compound; symmetry; system; functional; result
rutile magnesium fluoride; P4_2/mnm, #136; Se(F); r²SCAN; "distance from the Se atom to its nearest neighbour, F (charge +5) 1.79 Å; displacement of the Se atom from the lattice site (charge +5) 1.68 Å; distance from the Se atom to its nearest neighbour, F (charge +4) 1.80 Å; displacement of the Se atom from the lattice site (charge +4) 1.68 Å; distance from the Se atom to its nearest neighbour, F (charge +3) 1.85 Å; displacement of the Se atom from the lattice site (charge +3) 1.74 Å"
alpha-AlF3; R-3c; Se on F's site; DD-RSH-CAM; "distance from the Se atom to its nearest neighbour, F (charge +1) 1.90 Å; displacement of the Se atom from the lattice site (charge +1) 1.17 Å; distance from the Se atom to its nearest neighbour, Al (charge 0) 2.31 Å; displacement of the Se atom from the lattice site (charge 0) 0.95 Å; distance from the Se atom to its nearest neighbour, Al (charge -1) 2.24 Å; displacement of the Se atom from the lattice site (charge -1) 0.96 Å"